Simulation summary

| Compound | Space group | Case | Theory | Theoretical band gap [eV] | experimental value |
|---|---|---|---|---|---|
| YTeCl | P6<sub>3</sub>mc, no. 186 | (11-20) facet, film 6.4 angstroms in thickness | HSE06@PBE | 2.60 | - |
| SnGe<sub>3</sub>N<sub>2</sub>Br<sub>2</sub> | - | 2D form | HSEsol | 1.33 | - |
| ordered Mg<sub>0.75</sub>Zn<sub>0.25</sub>O | R-3m, no. 166 | - | HSEsol | 5.09 | - |
| rhombohedral In<sub>2</sub>O<sub>3</sub> | - | - | PBE0@PBE | 3.11 | optical gap = 3.7 eV (corundum (α)) |